Computed values

crystal	space group	system	functional	lowest optical phonon at the zone centre (negative if imaginary) [cm⁻¹]
C$_8$H$_{32}$N$_4$O$_{16}$P$_4$	I-4	at 2 gigapascals	r²SCAN+D3(BJ)	55.77
CsRbPtCl4Br2	I-4m2	-	PET-OMat-S (machine-learned potential)	28.07
VCoGe	P6$_3$mc	-	PBEsol	128.9
Ba2Co3P3	Immm	-	MACE-MPA-0 (machine-learned potential)	25.43
Np	P4/nmm	+3% biaxial strain in the (001) plane, other dimensions held	PBEsol	64.96
C$_{26}$H$_{16}$	P-1	-	rVV10	40.75
CuAu-ordered Ga$_2$PAs	P-4m2	-	PBEsol	85.31
MnCo$_2$Pt$_5$Ni$_2$	P2/m	-	PBEsol	54.94
Mg$_4$Zn$_3$Se$_5$Te$_2$	R3m	-	SevenNet-l3i5 (machine-learned potential)	-38.36
Fe$_5$GaSi$_2$	I4/mmm	-	LDA	158.0
CuCoAl	P-62m	-	SevenNet-l3i5 (machine-learned potential)	-41.97
WCu$_3$Ni$_4$	I4/mmm	-	MACE-MPA-0 (machine-learned potential)	111.3
Li$_3$ScAs$_2$	P-3m1	-	HSE06	136.2
Sr$_2$CuFeO$_3$Se	P4/nmm	-	PET-OMat-S (machine-learned potential)	42.37
CoFe$_3$Ni$_4$	P4/mmm	-	PET-OMat-S (machine-learned potential)	82.54
VPd6Au2	C2/m	-	MACE-MPA-0 (machine-learned potential)	62.16
Ga$_2$B$_2$NAs$_3$	Amm2	-	PBEsol	-525.9
Ga3SbAs4	P3m1	-	MACE-MPA-0 (machine-learned potential)	12.78
Sc$_2$In$_3$BN$_6$	P3m1	-	PBEsol	-604.7
SrS3	P-421m	-	AM05	93.37
FeNiAl2	P4/mmm	-	r2SCAN	203.4
SrPb$_3$Po$_4$	Pm-3m	-	PET-MAD-S 1.6 (machine-learned potential)	-32.60
Co$_3$Mo$_2$Al	P4/mmm	-	PBEsol	119.5
PbZnTe$_2$	R3m	-2% (0001) biaxial strain	rVV10	20.90
wurtzite mercury telluride	-	in the CdTe lattice	LDA	13.94
BaSrS2O8	P-3m1	-	LDA	-72.99
La$_5$Pb$_4$	C2/m	-	PBEsol	34.70
BeZn$_6$Te$_7$	R3	-	PBEsol	57.45
B7NP6	I-4m2	-	GFN1-xTB (tight binding)	116.0
RbInBiH	P3m1	-	MACE-MPA-0 (machine-learned potential)	54.03
KBaSb	F-43m	-	CAM-B3LYP	94.61
SnGe$_2$O$_6$	P-31m	-	rigid-ion Morse (force field)	188.2